Computed values

| formula | case | method | remark | result |
|---|---|---|---|---|
| a bilayer of ZrSSe (S-Zr-Se from the bottom) on SnS2 midway between AbC AbC and AbC BcA stacking | sites lettered from the bottom, anions in capitals, strained to a common lattice | HSE06-D3(BJ) on r2SCAN+rVV10 geometries | not checked against measurements | dipole potential step (upper vacuum relative to lower vacuum) -24.5 mV |
| bilayer of GaSe-type GaInS2 (S-In-Ga-S from the bottom) on GaSe in AbbA BccB stacking | stacking sequence read from the bottom up, capital letters denote anions, lattice-matched by strain | optB86b-vdW | not checked against measurements | dipole potential step (upper vacuum relative to lower vacuum) 235.0 mV; in-plane rigid-layer mode frequency 14.1 cm^-1; LB mode frequency (rigid-layer approximation) 26.7 cm^-1 |
| a bilayer of GaSe-type Ga2SSe (Se-Ga-Ga-S from the bottom) on ZrS2 midway between AbC AbbA and AbC BccB stacking | sites lettered from the bottom, anions in capitals, strained to a common lattice | HSE06-D3(BJ) on r2SCAN+rVV10 geometries | not checked against measurements | dipole potential step (upper vacuum relative to lower vacuum) -171.6 mV |
| SnSSe (Se/Sn/S, bottom to top) atop monolayer SnSe₂, AbC BaC stacking | stacking sequence read from the bottom up, capital letters denote anions, lattice-matched by strain | optB86b-vdW | not checked against measurements | dipole potential step (upper vacuum relative to lower vacuum) -354.5 mV; in-plane rigid-layer mode frequency 18.0 cm^-1; LB mode frequency (rigid-layer approximation) 27.8 cm^-1 |
| HfSSe (Se-Hf-S from the bottom) on GaSe bilayer in AbbA CaB stacking | stacking sequence read from the bottom up, capital letters denote anions, lattice-matched by strain | optB86b-vdW | not checked against measurements | dipole potential step (upper vacuum relative to lower vacuum) 67.4 mV; in-plane rigid-layer mode frequency 11.4 cm^-1; LB mode frequency (rigid-layer approximation) 26.0 cm^-1 |